LDA run on Cd2 Hg2 Mg3 Se8 Zn1 [Cm, No. 8] (remark: doubtful: it includes the strain energy of another functional's geometry) finished: energy relative to the composition-weighted average of CdHgZn₂Se₄ and CdHgMg₂Se₄ in their Pmm2 forms = 1.084 meV/atom